Simulation summary

Task: estimate the r²SCAN+rVV10 result for CaLu2ZrSeS5 [P1].
Answer: formation energy from the elements -2.17 eV atom⁻¹

Task: estimate the DFT-r2SCAN result for tetragonal AlFePt2 [No. 123].
Answer: formation energy from the elements -0.70 eV atom⁻¹

Task: estimate the r²SCAN+rVV10 result for Cs2PtZnBi2 [P-4m2].
Answer: formation energy from the elements -0.28 eV atom⁻¹

Task: estimate the DFT-r2SCAN result for tetragonal CuAc2O4 [No. 129].
Answer: formation energy from the elements -2.81 eV atom⁻¹

Task: estimate the DFT-r2SCAN result for hexagonal SnYNa [No. 189].
Answer: formation energy from the elements -0.50 eV atom⁻¹

Task: estimate the DFT-HSE06 result for CuAlCl4 [I-4].
Answer: formation energy from the elements -1.36 eV atom⁻¹

Task: estimate the DFT-r2SCAN result for tetragonal Ir2PdO6 [No. 136].
Answer: formation energy from the elements -0.79 eV atom⁻¹

Q: What does DFT-r2SCAN give for rhombohedral Pt2Eu3 [No. 148]?
A: The formation energy from the elements is -0.95 eV atom⁻¹.